With DFT (r2SCAN), we obtain for CuAlGeSe4 (space group I-4) a bulk modulus B of 45 GPa.
Calculations on BaSrGdBiO6 (space group P-1) with Boltzmann equation in r2SCAN yield a relative coherence contribution to the lattice thermal conductivity at 300 K (BTE, r2SCAN) of 21.58 % and a mean ratio of phonon line width to phonon frequency at 300 K (DFT-BTE, r2SCAN) of 4.02 %.
Calculations on DySb (space group Fm-3m) with r2SCAN, for the best-conducting or the mean polarisation (remark: above a zero of ε1 at 0.57 eV that is too damped to count) yield a lowest plasmon energy (best-conducting or mean polarization) of 15.24 eV.
With hybrid DFT (HSE06), we obtain for ordered Na0.5Li0.5GaSi2O6 (space group C2) a theoretical direct gap Eg^dir of 6.62 eV and a theoretical band-gap energy (incl. SOC) of 6.47 eV.
With r2SCAN+U, we obtain for CaCuV2O7 (space group P2/c) a theoretical direct gap Eg^dir of 2.27 eV.
Calculations on CeNiAl (space group P-62m) with DFT (r2SCAN) yield a heat of formation of -0.55 eV/atom.
With Ziman's formula (on r2SCAN's electron-phonon coupling, with PBEsol's spin-orbit correction), we obtain for Ta6C3N (space group R3) a phonon-limited TCR at 300 K (r2SCAN, including any SOC correction) of 0.402 % per K.
With hybrid DFT (HSE06), we obtain for Rb2NaNbS4 (space group Fddd) a theoretical direct gap Eg^dir of 3.40 eV.
With DFT (r2SCAN), we obtain for ordered Cd0.5Zn0.5Se (space group P-4m2) a bulk modulus B of 58 GPa.
Calculations on the (111) surface plane of Cs2N2F (space group C2/m) with DFT (r2SCAN) yield an IP of 1.21 eV.
Calculations on BaIn2Sb4 (space group Pnma) with hybrid DFT (HSE06) yield a theoretical direct gap Eg^dir of 0.64 eV and a theoretical band-gap energy (incl. SOC) of 0.48 eV. As measured, BaIn2Sb4 (Pnma) has a band gap of 0.1 eV (approximate).
Calculations on α-germanium monoselenide with r2SCAN+rVV10 yield a magnetic moment of 0.00 μB per atom.